TiCrN₂ in P4/mmm / BEEF-vdW (remark: doubtful: the cell and its end members may not have kept one structure) / mixing energy relative to TiN and CrN in the Fm3̄m structure: -46.14 meV/atom
TiCr₃N₄ in Pm3̄m / MACE-MPA-0 (machine-learned potential) (remark: not the ground state; doubtful: the cell and its end members may not have kept one structure) / mixing energy relative to TiN and CrN in the Fm3̄m structure: -3.135 meV/atom